Simulation summary

According to HSE06+D3, ordered ZnHf0.5Ti0.5N2 (Cm) has a computed E_g of 2.65 eV.

At the r2SCAN+rVV10 level, Cs2Pd7Sb2 (P321) shows a computed E_g of 0.00 eV.